First-principles data

Crystal  Space group  Functional  Energy difference ΔE with respect to the zincblende phase [meV per atom]
wurtzite MgS  P63mc  r2SCAN  -8.92